Computed values

Calculations on rhombohedral ZnSmPO (R-3m) with r2SCAN yield a mean phonon frequency (Sm) of 134 cm-1, a mean phonon frequency (Zn) of 143 cm-1, a mean phonon frequency (P) of 281 cm-1 and a mean phonon frequency (O) of 386 cm-1.

With r2SCAN+rVV10, we obtain for trigonal ThPbI6 (P-31c) a mean phonon frequency (Pb) of 57 cm-1, a mean phonon frequency (Th) of 92 cm-1 and a mean phonon frequency (I) of 68 cm-1.

With r2SCAN+U, we obtain for tetragonal ScNiTeO6 (P42nm) a mean phonon frequency of 390 cm-1, a Debye temperature of the mean phonon frequency of 747 K, a widest phonon gap of 24 cm-1, a zero point energy of 72.4 meV/atom and an isochoric specific heat at 298 K of 0.505 J/(g K).

With r2SCAN, we obtain for tetragonal ScSmSi (I4/mmm) a mean phonon frequency (Sm) of 98 cm-1, a mean phonon frequency (Sc) of 176 cm-1 and a mean phonon frequency (Si) of 233 cm-1.

Calculations on Al2TeS4 (I4/m) with r2SCAN yield a mean phonon frequency (Al) of 321 cm-1, a mean phonon frequency (Te) of 92 cm-1 and a mean phonon frequency (S) of 249 cm-1.

With r2SCAN+rVV10, we obtain for monoclinic ZnC4N2F18As2 (P21/c) a mean phonon frequency (Zn) of 172 cm-1, a mean phonon frequency (C) of 899 cm-1, a mean phonon frequency (As) of 348 cm-1, a mean phonon frequency (N) of 601 cm-1 and a mean phonon frequency (F) of 358 cm-1.

With r2SCAN+rVV10, we obtain for KHg2O2I (P6222) a mean phonon frequency (K) of 134 cm-1, a mean phonon frequency (Hg) of 87 cm-1, a mean phonon frequency (O) of 418 cm-1 and a mean phonon frequency (I) of 58 cm-1.

Calculations on hexagonal V2Cs3Cl9 (P63/mmc) with r2SCAN+U+rVV10 yield a mean phonon frequency (Cs) of 57 cm-1, a mean phonon frequency (V) of 233 cm-1 and a mean phonon frequency (Cl) of 166 cm-1.

Calculations on CaCo2P2 (I4/mmm) with r2SCAN yield a mean phonon frequency (Ca) of 208 cm-1, a mean phonon frequency (Co) of 215 cm-1 and a mean phonon frequency (P) of 310 cm-1.

With r2SCAN+rVV10, we obtain for hexagonal ordered ZrBr1.5Cl1.5 (P-62m) a mean phonon frequency (Zr) of 170 cm-1, a mean phonon frequency (Br) of 114 cm-1 and a mean phonon frequency (Cl) of 180 cm-1.

With r2SCAN+U, we obtain for monoclinic V2Ti4O9 (Cc) a mean phonon frequency (Ti) of 288 cm-1, a mean phonon frequency (V) of 260 cm-1 and a mean phonon frequency (O) of 431 cm-1.

Calculations on monoclinic Cu2Ge3O8 (C2/m) with r2SCAN yield a mean phonon frequency (Cu) of 193 cm-1, a mean phonon frequency (Ge) of 278 cm-1 and a mean phonon frequency (O) of 498 cm-1.

With r2SCAN, we obtain for FeCoAl12 (Amm2) a mean phonon frequency (Fe) of 227 cm-1, a mean phonon frequency (Co) of 201 cm-1 and a mean phonon frequency (Al) of 258 cm-1.

Calculations on orthorhombic Si2Se (Cmcm) with r2SCAN+rVV10 yield a mean phonon frequency (Si) of 343 cm-1 and a mean phonon frequency (Se) of 138 cm-1.

Calculations on trigonal In2Bi2Te5 (P-3m1) with r2SCAN+rVV10 yield a mean phonon frequency (Bi) of 64 cm-1, a mean phonon frequency (In) of 89 cm-1 and a mean phonon frequency (Te) of 87 cm-1.

With r2SCAN, we obtain for cubic Cr4InMnSe8 (F-43m) a mean phonon frequency (Mn) of 158 cm-1, a mean phonon frequency (In) of 120 cm-1, a mean phonon frequency (Cr) of 209 cm-1 and a mean phonon frequency (Se) of 148 cm-1.